Task: estimate the WC result for Co1 Ir1 Ru1 Ti1 [F-43m, no. 216].
Answer: computed E_g 0.0 eV

Task: estimate the HSE06 result for Al6 Ga2 Mn1 [P-62m, no. 189] (-1% uniaxial strain parallel to [0001]).
Answer: computed E_g 0.0 eV

Task: estimate the WC result for FeCoSi [P3m1].
Answer: computed E_g 0.0 eV

Task: estimate the B3LYP result for As2 Au2 K3 Na1 [Pm, no. 6] (at 8 GPa).
Answer: computed E_g 1.6 eV

Q: What does GW (G0W0@r2SCAN) give for Cd1 Cu2 Hf1 Se4 [P1, no. 1]?
A: The computed E_g is 0.6 eV.

Task: estimate the GLLB-SC result for S [C2/c, no. 15] (+1.5% isotropic strain within the (100) plane).
Answer: computed E_g 3.5 eV
In the lab, unstrained S (Fddd) shows a band gap of 2.65 eV (direct).

Q: What does PBEsol+DMFT give for Au1 Ni2 Zn9 [P4/mmm, no. 123]?
A: The computed E_g is 0.0 eV.

Task: estimate the DSH result for C4H5N3O2 [P1, no. 1] (+3% uniaxial strain parallel to [100]).
Answer: computed E_g 5.1 eV